First-principles data

r²SCAN+D3(BJ) run on trigonal Sn3TaS8 in #164 finished: cell length a = 3.587 Å, cell parameter along the c axis = 23.73 Å, crystal density = 4.985 g/cm3, ⟨d_NN⟩ = 2.540 Å
r2SCAN run on monoclinic Bi2WO6 (bismuth tungsten oxide) in #12, uniaxial strain ∥ [010]: -1.5% finished: cell length a = 16.33 Å, lattice parameter b = 3.761 Å, cell parameter along the c axis = 8.299 Å, crystal density = 9.297 g/cm3, ⟨d_NN⟩ = 2.051 Å, shortest bond length from W to its first coordination sphere = 1.779 Å [lab value: unstrained Bi2WO6 (Pca21): density = 9.5 g/cm³]
r2SCAN run on Zr2Ta2NbFe in C2/m finished: cell length a = 8.777 Å, lattice parameter b = 5.639 Å, cell parameter along the c axis = 5.211 Å, crystal density = 10.32 g/cm3, ⟨d_NN⟩ = 2.745 Å, conventional-cell β = 120.1 °
r2SCAN run on monoclinic Zr6C3N2 in #12 finished: cell length a = 5.738 Å, lattice parameter b = 9.915 Å, cell parameter along the c axis = 5.702 Å, crystal density = 6.646 g/cm3, ⟨d_NN⟩ = 2.248 Å, conventional-cell β = 109.6 °
r2SCAN run on orthorhombic Ti3TaC2Ge2 in #25, uniaxial strain ∥ [001]: -1.6% finished: cell length a = 3.062 Å, lattice parameter b = 5.773 Å, cell parameter along the c axis = 6.411 Å, crystal density = 7.238 g/cm3, ⟨d_NN⟩ = 2.299 Å, shortest bond length from Ta to its first coordination sphere = 2.234 Å
r2SCAN run on tetragonal RhZrHf4 in #123, uniaxial strain ∥ [001]: +0.5% finished: cell length a = 3.217 Å, cell parameter along the c axis = 11.99 Å, crystal density = 12.15 g/cm3, ⟨d_NN⟩ = 2.964 Å, shortest bond length from Rh to its first coordination sphere = 2.807 Å, d_max from Rh to its first coordination shell = 2.807 Å
r2SCAN run on tetragonal InCuAg2S4 in #121 finished: cell length a = 5.461 Å, cell parameter along the c axis = 11.76 Å, crystal density = 4.948 g/cm3, ⟨d_NN⟩ = 2.345 Å, shortest bond length from Ag to its first coordination sphere = 2.489 Å, d_max from Ag to its first coordination shell = 2.489 Å
r2SCAN run on Lu5Se4S in I4/mmm, -2% biaxial strain in the (001) plane finished: cell length a = 3.817 Å, cell parameter along the c axis = 29.01 Å, crystal density = 9.611 g/cm3, ⟨d_NN⟩ = 2.691 Å, shortest bond length from Lu to its first coordination sphere = 2.560 Å, d_max from Lu to its first coordination shell = 3.192 Å
r2SCAN run on rhombohedral TiV4C5 in #166 finished: cell length a = 2.955 Å, cell parameter along the c axis = 36.19 Å, crystal density = 5.673 g/cm3, ⟨d_NN⟩ = 2.079 Å, shortest bond length from C to its first coordination sphere = 2.058 Å, d_max from C to its first coordination shell = 2.130 Å
PBEsol run on rhombohedral AgIr2LiO6 in #146 finished: cell length a = 5.290 Å, cell parameter along the c axis = 13.07 Å, crystal density = 9.359 g/cm3, ⟨d_NN⟩ = 1.980 Å
r²SCAN+D3(BJ) run on Sn2S3Se in C2/m, +1% biaxial strain in the (001) plane finished: cell length a = 16.30 Å, lattice parameter b = 3.741 Å, cell parameter along the c axis = 12.45 Å, crystal density = 4.666 g/cm3, ⟨d_NN⟩ = 2.583 Å, shortest bond length from Sn to its first coordination sphere = 2.545 Å
r2SCAN run on monoclinic Sn2CuSb3 in #8 finished: cell length a = 7.736 Å, lattice parameter b = 13.42 Å, cell parameter along the c axis = 7.746 Å, crystal density = 5.837 g/cm3, ⟨d_NN⟩ = 2.670 Å, conventional-cell β = 109.5 °
HSE06 run on monoclinic AlGa6N2As5 in #8, uniaxial strain ∥ [010]: -3.6% finished: cell length a = 12.45 Å, lattice parameter b = 3.662 Å, cell parameter along the c axis = 11.42 Å, crystal density = 5.432 g/cm3, ⟨d_NN⟩ = 2.213 Å, shortest bond length from Ga to its first coordination sphere = 2.016 Å
PBEsol run on orthorhombic CuCo5Pt2 in #65 finished: cell length a = 5.091 Å, lattice parameter b = 7.290 Å, cell parameter along the c axis = 5.090 Å, crystal density = 13.16 g/cm3, ⟨d_NN⟩ = 2.516 Å
PBEsol run on tetragonal Co2CrGe in #123, +0.8% (110) biaxial strain finished: cell length a = 3.924 Å, cell parameter along the c axis = 2.995 Å, crystal density = 8.733 g/cm3, ⟨d_NN⟩ = 2.468 Å, shortest bond length from Co to its first coordination sphere = 2.468 Å, d_max from Co to its first coordination shell = 2.995 Å
r2SCAN run on YHfIr2 in P4/mmm finished: cell length a = 3.207 Å, cell parameter along the c axis = 7.252 Å, crystal density = 14.51 g/cm3, ⟨d_NN⟩ = 2.843 Å